DFT results

reaction Mo((CH3)3CN)2Cl2* + Al(CH3)2* → Mo((CH3)3CN)2Cl* + Al(CH3)2Cl* on Mo(110)
functional: harmonic transition-state theory on RPBE//rev-vdW-DF2
remark: a lower path, on which other bonds change too, may exist; the barrier may be far too high, as the path may not begin at the reactant's lowest pose; further bonds break past the saddle
log10 of the forward rate constant in s⁻¹ (200 °C, per site at unit coverages): 0.5
log10 of the forward rate constant in s⁻¹ (300 °C, per site at unit coverages): 2.6
log10 of the forward rate constant in s⁻¹ (400 °C, per site at unit coverages): 4.0
log10 of the backward rate constant in s⁻¹ (300 °C, per site at unit coverages): 6.5

cyclo[C(CHC)CH(O)CHCCHCH]* + * → cyclo[C(CHC)CH(O)CHCCCH]* + H* over Ru(10-11)
functional: harmonic transition-state theory on rev-vdW-DF2
remark: this method missed its lab check on barriers
log10 of the forward rate constant in s⁻¹ (200 °C): 7.1
log10 of the forward rate constant in s⁻¹ (300 °C): 8.2
log10 of the forward rate constant in s⁻¹ (400 °C): 9.0
log10 of the backward rate constant in s⁻¹ (300 °C, per site at unit coverages): 7.1

surface reaction CH3OH_ads → CH3O_ads + H_ads on Rh(111) with 3.0 × 10¹⁴ cm⁻² of preadsorbed CH2CHCH2, A = 1.01 nm²
functional: harmonic transition-state theory on rev-vdW-DF2
remark: this method missed its lab check on clean surfaces' barriers
log10 of the forward rate constant in s⁻¹ (200 °C): 6.4
log10 of the forward rate constant in s⁻¹ (300 °C): 7.3
log10 of the forward rate constant in s⁻¹ (400 °C): 7.9
log10 of the backward rate constant in s⁻¹ (300 °C, per site at unit coverages): 6.9

surface reaction NHN_ads → N2_ads + H_ads on single-crystal Ir(211)
functional: harmonic transition-state theory on optB88-vdW//rev-vdW-DF2
remark: the same calculation in rev-vdW-DF2 missed its lab check on barriers
log10 of the forward rate constant in s⁻¹ (200 °C): 5.5
log10 of the forward rate constant in s⁻¹ (300 °C): 6.9
log10 of the forward rate constant in s⁻¹ (400 °C): 7.8
log10 of the backward rate constant in s⁻¹ (300 °C, per site at unit coverages): -3.7